{"formula": "CuRh intermetallic", "sg": "R3̄m", "case": "(1+1) SL", "xc": "GGA-PBEsol", "atomic volume [Å^3/atom]": 12.6}